Computed values

α-cristobalite SiO2(101) with 4.9 OCH3 per nm², etch step (*O)3Si(OCH3) + HF(g) → (*O)2SiF(OCH3) + *OH (HF breaking the Si-O back bond), 1.63 nm² cell by transition-state theory on rev-vdW-DF2//r2SCAN+rVV10 (remark: r2SCAN+rVV10 missed its lab check on barriers) => log10(r/s⁻¹) for barrier crossing per vacant site from the gas at 1 Torr and 25 °C -11.5, log10(r/s⁻¹) for barrier crossing per vacant site from the gas at 1 Torr and 250 °C -5.6, log10(r/s⁻¹) for barrier crossing per vacant site from the gas at 1 Torr and 600 °C -2.4, log10 of the forward rate constant (s⁻¹) at 25 °C, starting from the adsorbed reactant -9.0, log10 of the forward rate constant (s⁻¹) at 250 °C, starting from the adsorbed reactant 0.0, log10 of the forward rate constant (s⁻¹) at 600 °C, starting from the adsorbed reactant 4.7
H/Ge(110), reaction SiH3CH3(g) + H* → SiH2CH3* + H2(g) (exchange with a surface group; the two bonds swap partners) at a surface Ge atom, lateral cell area of 1.36 nm² by transition-state theory on r2SCAN+rVV10 (remark: not checked against measurements) => log10(rate/s⁻¹) per free site from the gas at 1 Torr, 300 °C -15.7, log10(rate/s⁻¹) per free site from the gas at 1 Torr, 400 °C -13.0, log10(rate/s⁻¹) per free site from the gas at 1 Torr, 500 °C -10.9, base-10 logarithm of the rate constant (s⁻¹) at 300 °C, with the adsorbed state as the initial state -7.2